Relaxed structures from a DFT study of Cr on Si's site at the perfect screw dislocation in Si (Fd-3m)

They can include metastable forms and reference structures, such as a clean host or a free molecule. Learned potentials proposed many of the starting structures, and made any amorphous part.

The defect in the dipole's cell (CrSi575, net moment 2 μB), relaxed in r2SCAN:
576
Lattice="20.3435 -18.8596 1.9249 19.8426 18.8596 -1.9245 0 0 15.3992" pbc="T T T"
Si 28.894 9.812 -0.944
Si 13.283 8.969 -0.697
Si 26.661 9.067 -0.72
Si 13.279 6.613 -0.629
Si 15.501 9.779 -0.559
Si 24.413 13.009 -0.57
Si 17.764 5.88 -0.461
Si 24.445 5.923 -0.517
Si 19.974 9.041 -0.493
Si 22.196 9.845 -0.53
Si 15.5 12.14 -0.536
Si 22.189 12.203 -0.484
Si 17.721 12.937 -0.453
Si 19.983 6.684 -0.446
Si 17.793 3.525 -0.317
Si 17.699 15.292 -0.328
Si 19.912 16.106 -0.299
Si 19.851 18.458 -0.055
Si 15.735 0.365 -0.027
Si 39.062 0.389 -0.001
Si 13.571 -0.453 0.05
Si 5.597 0.442 0.08
Si 28.792 0.522 0.297
Si 34.451 3.443 0.337
Si 24.642 -3.509 0.395
Si 13.504 -2.812 0.362
Si 5.487 2.786 0.358
Si 26.863 -2.702 0.532
Si 11.319 -3.703 0.646
Si 7.719 3.51 0.607
Si 11.307 -6.022 0.724
Si 7.712 5.886 0.701
Si 29.142 -6.663 0.83
Si 30.021 6.674 0.87
Si 30.019 9.031 0.933
Si 9.055 -6.688 1.05
Cr 32.397 2.239 1.017
Si 9.927 6.656 1.047
Si 9.926 9.022 0.964
Si 31.359 -5.887 1.166
Si 31.331 -3.504 1.246
Si 27.771 5.998 1.196
Si 12.161 9.771 1.181
Si 25.549 9.848 1.249
Si 12.206 2.679 1.349
Si 27.757 3.676 1.28
Si 14.41 5.847 1.343
Si 25.546 12.212 1.305
Si 6.764 -2.665 1.38
Si 16.632 6.65 1.438
Si 23.327 6.706 1.415
Si 16.625 9.008 1.382
Si 23.321 9.063 1.379
Si 18.847 9.808 1.43
Si 14.365 12.958 1.353
Si 4.545 -3.487 1.5
Si 33.541 -2.711 1.452
Si 25.569 2.792 1.55
Si 14.426 3.488 1.492
Si 21.107 5.903 1.487
Si 18.838 12.164 1.467
Si 21.057 12.968 1.463
Si 10.287 -0.55 1.604
Si 18.919 2.736 1.641
Si 21.131 3.547 1.622
Si 21.028 15.322 1.598
Si 33.457 -0.313 1.716
Si 25.501 0.432 1.847
Si 23.336 -0.383 1.922
Si 2.198 0.417 1.902
Si 12.405 0.354 1.884
Si 18.989 0.385 1.906
Si 35.716 0.396 1.885
Si 16.782 -0.431 1.956
Si 6.677 -0.339 2.027
Si 19.157 -16.119 2.179
Si 21.369 -15.306 2.201
Si 21.276 -3.542 2.209
Si 16.831 -2.784 2.187
Si 35.635 2.74 2.224
Si 21.348 -12.951 2.333
Si 19.085 -6.704 2.34
Si 21.304 -5.896 2.349
Si 14.619 -3.59 2.292
Si 23.487 -2.726 2.254
Si 4.362 3.575 2.284
Si 16.871 -12.231 2.381
Si 23.566 -12.148 2.407
Si 16.87 -9.869 2.429
Si 23.565 -9.79 2.439
Si 19.092 -9.062 2.383
Si 14.631 -5.945 2.423
Si 14.648 -13.052 2.473
Si 25.789 -6.627 2.511
Si 10.155 -2.774 2.514
Si 12.412 -9.092 2.631
Si 25.785 -8.983 2.575
Si 12.416 -6.743 2.636
Si 28.034 -3.491 2.577
Si 31.022 3.625 2.628
Si 28.025 -5.859 2.696
Si 8.815 2.869 2.654
Si 28.795 0.583 2.825
Si 31.118 5.941 2.772
Si 8.712 0.562 2.93
Si 28.892 9.831 2.916
Si 7.935 -5.868 3.041
Si 11.06 5.852 3.039
Si 32.504 -6.734 3.089
Si 7.947 -3.499 3.156
Si 30.242 -2.758 3.204
Si 28.853 2.891 3.17
Si 11.063 3.485 3.182
Si 13.285 6.639 3.225
Si 26.661 6.718 3.175
Si 13.277 9.004 3.155
Si 26.662 9.075 3.158
Si 24.439 5.931 3.342
Si 15.498 9.801 3.28
Si 22.194 9.837 3.317
Si 15.487 12.166 3.297
Si 24.41 12.998 3.268
Si 34.689 -3.526 3.384
Si 17.759 5.87 3.385
Si 19.979 6.677 3.4
Si 19.972 9.034 3.353
Si 22.188 12.194 3.361
Si 17.713 12.948 3.394
Si 36.918 -2.77 3.528
Si 3.395 -2.719 3.481
Si 15.567 2.699 3.474
Si 17.783 3.513 3.527
Si 24.454 3.577 3.472
Si 17.687 15.304 3.52
Si 22.244 2.768 3.572
Si 19.902 16.111 3.552
Si 26.765 -0.335 3.723
Si 3.242 -0.378 3.817
Si 36.875 -0.418 3.762
Si 15.607 0.356 3.83
Si 22.29 0.417 3.835
Si 32.472 0.427 3.804
Si 39.083 0.392 3.822
Si 19.831 18.461 3.818
Si 13.381 -0.459 3.932
Si 20.101 -0.402 3.861
Si 5.408 0.436 3.898
Si 22.495 -16.093 4.099
Si 18.025 -15.333 4.133
Si 17.951 -3.569 4.127
Si 20.161 -2.754 4.105
Si 30.379 -0.534 4.118
Si 24.634 -3.486 4.241
Si 13.49 -2.804 4.21
Si 5.474 2.794 4.208
Si 34.51 3.5 4.236
Si 18.009 -12.981 4.28
Si 24.688 -12.931 4.334
Si 20.23 -12.177 4.268
Si 20.221 -9.821 4.309
Si 22.443 -9.017 4.35
Si 15.754 -6.726 4.336
Si 22.437 -6.658 4.298
Si 17.972 -5.924 4.258
Si 13.53 -12.24 4.446
Si 15.755 -9.082 4.369
Si 24.659 -5.849 4.392
Si 26.852 -2.663 4.358
Si 32.264 2.75 4.378
Si 26.911 -12.149 4.505
Si 13.538 -9.887 4.509
Si 26.911 -9.794 4.516
Si 11.258 -3.527 4.461
Si 7.659 3.685 4.493
Si 11.265 -5.901 4.561
Si 7.67 6.004 4.567
Si 29.146 -6.681 4.684
Si 29.14 -9.041 4.76
Si 29.996 6.704 4.753
Si 9.929 9.026 4.815
Si 30.009 9.053 4.803
Si 9.049 -6.667 4.91
Si 9.923 6.668 4.891
Si 31.397 -6.012 5.002
Si 31.407 -3.69 5.066
Si 27.789 5.902 5.067
Si 12.158 9.779 5.057
Si 25.531 9.873 5.101
Si 6.774 -2.698 5.201
Si 12.217 2.649 5.227
Si 27.767 3.528 5.191
Si 14.411 5.834 5.189
Si 16.625 9.007 5.22
Si 23.313 9.067 5.232
Si 25.53 12.227 5.161
Si 14.377 12.928 5.224
Si 4.552 -3.505 5.336
Si 33.586 -2.778 5.332
Si 14.437 3.471 5.346
Si 21.098 5.908 5.338
Si 16.632 6.646 5.283
Si 23.316 6.71 5.269
Si 18.85 9.807 5.275
Si 18.842 12.165 5.309
Si 21.064 12.971 5.308
Si 25.553 2.789 5.415
Si 21.039 15.328 5.439
Si 8.692 0.531 5.451
Si 18.908 2.739 5.489
Si 21.12 3.553 5.473
Si 33.662 -0.414 5.63
Si 6.574 -0.374 5.731
Si 18.968 0.386 5.733
Si 25.681 0.443 5.668
Si 35.832 0.375 5.746
Si 16.779 -0.433 5.76
Si 23.458 -0.374 5.765
Si 2.197 0.415 5.8
Si 12.303 0.324 5.878
Si 19.16 -16.119 6.018
Si 21.374 -15.313 6.044
Si 16.824 -2.784 6.027
Si 14.614 -3.593 6.137
Si 21.287 -3.53 6.063
Si 23.502 -2.716 6.113
Si 35.666 2.712 6.092
Si 4.358 3.572 6.138
Si 21.354 -12.957 6.181
Si 16.882 -12.208 6.229
Si 19.099 -9.05 6.235
Si 19.092 -6.694 6.193
Si 21.311 -5.887 6.2
Si 14.659 -13.005 6.331
Si 23.573 -12.155 6.257
Si 16.877 -9.851 6.28
Si 23.565 -9.798 6.288
Si 14.631 -5.947 6.265
Si 25.792 -9.015 6.418
Si 12.408 -6.729 6.439
Si 25.785 -6.653 6.354
Si 28.006 -3.499 6.397
Si 8.823 2.754 6.36
Si 12.406 -9.085 6.456
Si 28.009 -5.866 6.537
Si 10.164 -2.884 6.508
Si 31.11 3.497 6.481
Si 30.364 -0.567 6.641
Si 31.133 5.865 6.589
Si 10.268 -0.578 6.783
Si 28.885 9.831 6.78
Si 7.918 -5.863 6.905
Si 30.255 -2.877 6.91
Si 11.043 5.845 6.882
Si 32.501 -6.725 6.986
Si 7.916 -3.498 7.037
Si 11.031 3.478 7.004
Si 26.647 6.734 6.991
Si 13.284 8.965 6.998
Si 26.652 9.082 6.987
Si 28.906 2.771 7.112
Si 13.28 6.61 7.069
Si 15.505 9.77 7.13
Si 15.506 12.126 7.147
Si 24.413 13.008 7.132
Si 17.764 5.883 7.238
Si 24.434 5.93 7.189
Si 19.973 9.042 7.207
Si 22.196 9.844 7.172
Si 22.188 12.203 7.216
Si 17.723 12.933 7.242
Si 34.703 -3.575 7.258
Si 3.415 -2.722 7.321
Si 15.585 2.708 7.335
Si 24.44 3.575 7.332
Si 19.985 6.685 7.256
Si 36.917 -2.779 7.392
Si 22.233 2.768 7.42
Si 17.796 3.527 7.385
Si 17.704 15.288 7.365
Si 19.915 16.104 7.396
Si 32.4 0.343 7.52
Si 22.286 0.414 7.641
Si 19.855 18.455 7.64
Si 3.374 -0.378 7.673
Si 20.08 -0.402 7.688
Si 26.662 -0.37 7.709
Si 36.872 -0.43 7.661
Si 15.736 0.366 7.674
Si 39.062 0.388 7.696
Si 13.572 -0.451 7.751
Si 5.599 0.438 7.779
Si 22.489 -16.091 7.957
Si 18.037 -15.334 7.978
Si 17.941 -3.564 7.974
Si 20.152 -2.753 7.951
Si 28.782 0.537 7.98
Si 18.012 -12.981 8.126
Si 20.231 -12.179 8.113
Si 22.436 -6.664 8.148
Si 17.965 -5.921 8.108
Si 24.641 -3.506 8.093
Si 13.505 -2.811 8.062
Si 5.487 2.783 8.056
Si 34.524 3.472 8.085
Si 24.69 -12.932 8.194
Si 20.222 -9.823 8.157
Si 15.751 -9.081 8.221
Si 22.443 -9.02 8.198
Si 15.745 -6.724 8.187
Si 24.658 -5.864 8.238
Si 26.862 -2.696 8.231
Si 32.307 2.65 8.244
Si 13.525 -12.227 8.3
Si 11.319 -3.701 8.348
Si 7.719 3.507 8.306
Si 26.905 -12.131 8.402
Si 13.523 -9.863 8.359
Si 26.907 -9.78 8.393
Si 11.307 -6.02 8.428
Si 7.71 5.882 8.401
Si 29.141 -6.674 8.528
Si 29.142 -9.037 8.611
Si 30.02 6.663 8.592
Si 30.025 9.024 8.646
Si 9.925 6.65 8.746
Si 9.923 9.013 8.663
Si 9.053 -6.675 8.764
Si 31.357 -5.906 8.864
Si 31.352 -3.534 8.948
Si 27.765 6.005 8.897
Si 12.159 9.756 8.879
Si 12.205 2.679 9.05
Si 27.758 3.687 8.992
Si 14.41 5.847 9.043
Si 25.548 9.849 8.961
Si 25.545 12.214 9.012
Si 6.764 -2.67 9.084
Si 16.631 6.651 9.138
Si 23.328 6.707 9.127
Si 16.624 9.009 9.081
Si 23.32 9.065 9.085
Si 18.846 9.808 9.13
Si 14.385 12.89 9.059
Si 4.543 -3.488 9.2
Si 33.582 -2.804 9.189
Si 14.426 3.489 9.193
Si 21.108 5.905 9.192
Si 18.837 12.164 9.166
Si 21.056 12.968 9.163
Si 10.286 -0.55 9.305
Si 18.921 2.739 9.348
Si 25.573 2.794 9.255
Si 21.134 3.549 9.336
Si 21.027 15.322 9.298
Si 33.478 -0.46 9.458
Si 25.501 0.434 9.548
Si 23.335 -0.382 9.622
Si 2.201 0.415 9.599
Si 12.405 0.354 9.585
Si 18.989 0.387 9.609
Si 35.702 0.359 9.589
Si 16.783 -0.43 9.657
Si 6.677 -0.342 9.728
Si 19.157 -16.12 9.872
Si 21.368 -15.306 9.897
Si 21.276 -3.541 9.908
Si 16.832 -2.784 9.888
Si 21.347 -12.951 10.032
Si 19.087 -6.701 10.039
Si 21.305 -5.895 10.048
Si 14.62 -3.59 9.993
Si 23.486 -2.725 9.953
Si 35.66 2.701 9.955
Si 4.361 3.573 9.982
Si 16.881 -12.221 10.077
Si 23.565 -12.15 10.106
Si 16.874 -9.863 10.128
Si 23.563 -9.792 10.139
Si 19.096 -9.058 10.082
Si 14.632 -5.945 10.125
Si 14.657 -13.025 10.174
Si 25.786 -6.632 10.209
Si 10.154 -2.773 10.216
Si 12.415 -9.093 10.336
Si 25.783 -8.987 10.274
Si 12.417 -6.744 10.338
Si 28.032 -3.503 10.269
Si 31.178 3.462 10.336
Si 28.022 -5.87 10.392
Si 8.814 2.868 10.354
Si 31.161 5.828 10.44
Si 28.799 0.56 10.497
Si 8.711 0.562 10.632
Si 28.908 9.801 10.638
Si 11.059 5.851 10.74
Si 32.506 -6.755 10.787
Si 7.937 -5.871 10.757
Si 28.925 2.86 10.825
Si 7.947 -3.499 10.864
Si 30.244 -2.787 10.89
Si 11.062 3.484 10.882
Si 13.283 6.637 10.927
Si 26.678 6.707 10.891
Si 13.276 9 10.858
Si 26.669 9.065 10.864
Si 24.452 5.928 11.049
Si 15.502 9.786 10.992
Si 22.192 9.839 11.02
Si 15.494 12.145 11.015
Si 24.408 12.999 10.972
Si 34.728 -3.625 11.084
Si 17.757 5.873 11.088
Si 19.977 6.678 11.103
Si 19.97 9.035 11.055
Si 22.186 12.196 11.064
Si 17.715 12.942 11.098
Si 36.929 -2.791 11.228
Si 3.394 -2.719 11.181
Si 15.565 2.699 11.176
Si 17.78 3.515 11.23
Si 24.486 3.573 11.192
Si 17.692 15.297 11.225
Si 22.266 2.768 11.282
Si 19.904 16.109 11.256
Si 26.771 -0.344 11.416
Si 3.242 -0.378 11.517
Si 36.887 -0.437 11.457
Si 15.606 0.356 11.531
Si 22.296 0.416 11.539
Si 32.503 0.352 11.502
Si 39.09 0.382 11.518
Si 19.833 18.459 11.52
Si 13.381 -0.46 11.632
Si 20.105 -0.401 11.562
Si 5.407 0.436 11.598
Si 22.495 -16.095 11.795
Si 18.034 -15.347 11.833
Si 17.952 -3.57 11.828
Si 20.163 -2.754 11.805
Si 30.384 -0.568 11.785
Si 24.632 -3.491 11.938
Si 13.49 -2.805 11.911
Si 5.473 2.794 11.908
Si 34.527 3.472 11.946
Si 18.006 -12.99 11.98
Si 24.686 -12.934 12.034
Si 20.226 -12.182 11.968
Si 20.219 -9.825 12.009
Si 22.441 -9.02 12.049
Si 15.755 -6.729 12.037
Si 22.435 -6.661 11.997
Si 17.972 -5.925 11.959
Si 26.851 -2.673 12.049
Si 15.757 -9.087 12.07
Si 24.657 -5.854 12.09
Si 13.542 -12.25 12.152
Si 26.909 -12.153 12.204
Si 13.54 -9.895 12.213
Si 26.907 -9.8 12.215
Si 11.258 -3.53 12.162
Si 32.322 2.65 12.186
Si 7.658 3.685 12.193
Si 11.267 -5.905 12.263
Si 7.67 6.004 12.267
Si 29.14 -6.694 12.382
Si 29.136 -9.05 12.459
Si 30.065 6.581 12.472
Si 9.928 9.027 12.517
Si 30.04 8.966 12.504
Si 9.057 -6.686 12.621
Si 9.922 6.668 12.592
Si 31.393 -6.036 12.697
Si 31.402 -3.721 12.757
Si 27.828 5.866 12.769
Si 12.157 9.779 12.76
Si 25.534 9.869 12.802
Si 6.772 -2.695 12.903
Si 12.215 2.649 12.927
Si 27.886 3.493 12.902
Si 14.409 5.835 12.891
Si 16.625 9.005 12.932
Si 23.315 9.065 12.931
Si 25.532 12.224 12.86
Si 14.375 12.923 12.939
Si 4.55 -3.503 13.038
Si 33.609 -2.884 13.003
Si 14.434 3.471 13.047
Si 21.101 5.907 13.037
Si 16.631 6.645 12.989
Si 23.32 6.708 12.97
Si 18.848 9.807 12.979
Si 18.842 12.165 13.014
Si 21.062 12.972 13.011
Si 25.632 2.782 13.12
Si 21.039 15.329 13.144
Si 8.691 0.532 13.152
Si 18.911 2.738 13.188
Si 21.123 3.552 13.172
Si 33.713 -0.552 13.255
Si 6.572 -0.371 13.433
Si 18.969 0.385 13.433
Si 25.7 0.436 13.37
Si 35.838 0.354 13.435
Si 16.779 -0.435 13.459
Si 23.47 -0.374 13.465
Si 2.197 0.415 13.501
Si 12.301 0.324 13.578
Si 19.168 -16.129 13.717
Si 21.379 -15.317 13.743
Si 16.824 -2.786 13.728
Si 14.614 -3.597 13.837
Si 21.29 -3.531 13.763
Si 23.506 -2.717 13.813
Si 35.68 2.692 13.799
Si 4.358 3.574 13.839
Si 21.35 -12.961 13.881
Si 16.88 -12.219 13.931
Si 19.097 -9.054 13.935
Si 19.092 -6.697 13.893
Si 21.311 -5.888 13.9
Si 14.661 -13.028 14.04
Si 23.57 -12.158 13.957
Si 16.877 -9.86 13.981
Si 23.562 -9.803 13.988
Si 14.63 -5.953 13.965
Si 25.788 -9.022 14.118
Si 12.408 -6.739 14.139
Si 25.778 -6.662 14.053
Si 27.988 -3.518 14.089
Si 8.822 2.755 14.06
Si 12.41 -9.098 14.158
Si 28.001 -5.88 14.235
Si 10.164 -2.884 14.207
Si 30.307 -0.616 14.29
Si 31.187 5.725 14.347
Si 10.267 -0.578 14.482
Si 31.364 3.297 14.463
Si 7.919 -5.864 14.601
Si 30.234 -2.912 14.592
Si 11.043 5.847 14.583
Si 32.499 -6.725 14.69
Si 7.916 -3.498 14.735
Si 11.03 3.479 14.704
Si 26.663 6.717 14.681
Si 29.014 2.751 14.871
Si 34.702 -3.576 14.97
Si 3.414 -2.72 15.023
Si 32.388 0.264 14.979
Si 15.583 2.707 15.033
Si 24.462 3.567 15.015
Si 36.918 -2.781 15.096
Si 22.246 2.765 15.11
Si 22.29 0.412 15.338
Si 3.372 -0.376 15.376
Si 20.083 -0.403 15.386
Si 26.672 -0.377 15.416
Si 36.872 -0.432 15.358
Si 20.154 -2.754 15.65
Si 22.489 -16.091 15.659
Si 18.045 -15.347 15.678
Si 17.942 -3.566 15.674
Si 18.007 -12.993 15.829
Si 20.226 -12.184 15.814
Si 22.434 -6.666 15.848
Si 17.964 -5.923 15.807
Si 24.69 -12.93 15.894
Si 20.22 -9.828 15.858
Si 15.75 -9.087 15.921
Si 22.441 -9.023 15.898
Si 15.745 -6.729 15.887
Si 24.657 -5.867 15.939
Si 13.525 -12.238 16.007
Si 26.906 -12.128 16.103
Si 13.524 -9.873 16.06
Si 26.908 -9.777 16.094
Si 29.145 -9.029 16.311
